DFT results

WC gives Ti3Co5Al2 (space group #123) ((001) in-plane biaxial strain of +2.4%, no out-of-plane cell relaxation) a calculated electronic band gap of 0.00 eV.
DFT (r2SCAN) gives C8H5ClN4 (space group #2) (under biaxial strain of +0.5% in the (001) plane) a calculated electronic band gap of 2.99 eV.
TM predicts that MnGe2 (space group #123) (treated as non-magnetic) has a calculated electronic band gap of 0.00 eV.
DFT (r2SCAN) predicts that C28H14S2 (space group #2) has a calculated electronic band gap of 1.54 eV.